{"compound": "Ta8SeS3", "space_group": "I4mm", "method": "mBEEF", "remark": "doubtful: it includes the strain energy of another functional's geometry", "alloy formation enthalpy from the P4/nmm parent compounds Ta2Se and Ta2S [meV/atom]": -1.034}